First-principles data

When bastnäsite-type Y(CO3)F is calculated with r²SCAN+U, at the ground state's structure, the estimated depth of Ce³⁺'s 5d level below the conduction band is 0.33 eV.
When X2-Y2SiO5 [C2/c] is calculated with PBEsol, at the ground state's structure, the estimated depth of Ce³⁺'s 5d level below the conduction band is 0.50 eV.
We ran r²SCAN+U, at the ground state's structure on Tl2LaCl5 [Pnma] and found that its estimated depth of Ce³⁺'s 5d level below the conduction band is 0.78 eV.
When Gd2O2(CO3) [Cmcm] is calculated with PBEsol, at the ground state's structure, the estimated depth of Ce³⁺'s 5d level below the conduction band is 0.53 eV.
We ran r²SCAN+U, at the ground state's structure on La3Si2O7Cl3 [P21] and found that its estimated depth of Ce³⁺'s 5d level below the conduction band is 0.86 eV.
We ran r²SCAN+U, at the ground state's structure on BaTa2O6 [P-31m] and found that its estimated depth of Ce³⁺'s 5d level below the conduction band is 0.78 eV.
We ran r²SCAN+U, at the ground state's structure on CaLa2GeO6 [R-3] and found that its estimated depth of Ce³⁺'s 5d level below the conduction band is 0.36 eV.
We ran r²SCAN+U, at the ground state's structure on LiSrMgGaS4 [I-4] and found that its estimated depth of Ce³⁺'s 5d level below the conduction band is 1.09 eV.
We ran r²SCAN+U, at the ground state's structure on Na3GdI6 [C2] and found that its estimated depth of Ce³⁺'s 5d level below the conduction band is 0.63 eV.
When RbYO2 [R-3m] is calculated with r²SCAN+U, at the ground state's structure, the estimated depth of Ce³⁺'s 5d level below the conduction band is 0.33 eV.
We ran r²SCAN+U, at the ground state's structure on Ba2Nb2O7 [C2/m] and found that its estimated depth of Ce³⁺'s 5d level below the conduction band is 0.33 eV.
When X1-La2SiO5 is calculated with PBEsol, at the ground state's structure, the estimated depth of Ce³⁺'s 5d level below the conduction band is 0.48 eV.
When CsSrI3 [Cmcm] is calculated with r²SCAN+U, at the ground state's structure, the estimated depth of Ce³⁺'s 5d level below the conduction band is 1.82 eV.
When Ca2AlO3Br [P4/nmm] is calculated with r²SCAN+U, at the ground state's structure, the estimated depth of Ce³⁺'s 5d level below the conduction band is 1.22 eV.
We ran r²SCAN+U, at the ground state's structure on δ-Gd2Si2O7 [Pnma] and found that its estimated depth of Ce³⁺'s 5d level below the conduction band is 0.71 eV.
We ran r²SCAN+U, at the ground state's structure on TlLaP2S6 [P21/c] and found that its estimated depth of Ce³⁺'s 5d level below the conduction band is 0.33 eV.
When CLYC (Cs2LiYCl6) is calculated with r²SCAN+U, at the ground state's structure, the estimated depth of Ce³⁺'s 5d level below the conduction band is 1.30 eV.
We ran r²SCAN+U, at the ground state's structure on Y3InO6 [R-3] and found that its estimated depth of Ce³⁺'s 5d level below the conduction band is -0.40 eV.
When KGd(CO3)F2 [Fddd] is calculated with PBEsol, at the ground state's structure, the estimated depth of Ce³⁺'s 5d level below the conduction band is 0.85 eV.
We ran r²SCAN+U, at the ground state's structure on NaBa4Al2B8O18Cl3 [P42nm] and found that its estimated depth of Ce³⁺'s 5d level below the conduction band is 1.81 eV.
We ran r²SCAN+U, at the ground state's structure on Lu2ZrO5 [Cmcm] and found that its estimated depth of Ce³⁺'s 5d level below the conduction band is 0.12 eV.
We ran r²SCAN+U, at the ground state's structure on HeLu2Hf2O7 [Fd-3m] and found that its estimated depth of Ce³⁺'s 5d level below the conduction band is 0.78 eV.
When SrLaAl3O7 [Cmm2] is calculated with r²SCAN+U, at the ground state's structure, the estimated depth of Ce³⁺'s 5d level below the conduction band is 0.44 eV.
When Sr2LaSbO6 [P21/c] is calculated with r²SCAN+U, at the ground state's structure, the estimated depth of Ce³⁺'s 5d level below the conduction band is 0.04 eV.
We ran r²SCAN+U, at the ground state's structure on pyrochlore Gd2Sn2O7 and found that its estimated depth of Ce³⁺'s 5d level below the conduction band is -0.65 eV.
We ran PBEsol, at the ground state's structure on LaZn2PN4 [I-42m] and found that its estimated depth of Ce³⁺'s 5d level below the conduction band is -0.27 eV.
When BaSiF6 [F-43m] is calculated with r²SCAN+U, at the ground state's structure, the estimated depth of Ce³⁺'s 5d level below the conduction band is 2.21 eV.
When BaSrSiS4 [Pnma] is calculated with PBEsol, at the ground state's structure, the estimated depth of Ce³⁺'s 5d level below the conduction band is 0.97 eV.